DFT results

Q: What does rev-vdW-DF2 give for an antiparallel bilayer of SnS2 on H-MoTe2 in AbA BaC stacking (sites lettered from the bottom, anions in capitals, strained to a common lattice) (remark: not checked against measurements; rough, as the gap is nearly or fully closed; sensitive to the choice of valence shells)?
A: The interlayer spacing between the facing atomic planes is 3.122 Å.

Task: estimate the rev-vdW-DF2//r2SCAN+rVV10 result for the reaction O-H* + O-AlMeCl* → (O)2AlCl* + CH4 (later ligand exchange; following O-H* + AlMe2Cl → O-AlMeCl* + CH4; the grafted Al is bonded to one O and two OH of the surface) on OH-terminated α-Al$_2$O$_3$(0001) with a bridging-OH coverage of 15.3 per nm² (1.37 nm² surface cell) (remark: not checked against measurements).
Answer: reaction energy (to the separated products) -1.28 eV, reaction energy (to the adsorbed products, before desorption) -1.45 eV and desorption energy of the gaseous product 0.17 eV